Calculated properties

formula & symmetry & case & functional & result \\
\hline
ordered Hf$_{0.5}$Zr$_{0.5}$O$_2$ & No. 4 & arsenic interstitial defect, chemically ordered alloy & r2SCAN & QTAIM charge of the As atom with the defect in the +5 charge state 2.88 e; QTAIM charge of the As atom with the defect in the +3 charge state 1.85 e; QTAIM charge of the As atom with the defect in the +1 charge state 0.76 e; QTAIM charge of the As atom with the defect in the -1 charge state -0.28 e \\
trigonal LiNbO$_3$ & - & arsenic substitutional on lithium & r2SCAN & QTAIM charge of the As atom with the defect in the +4 charge state 2.88 e; QTAIM charge of the As atom with the defect in the +2 charge state 1.84 e \\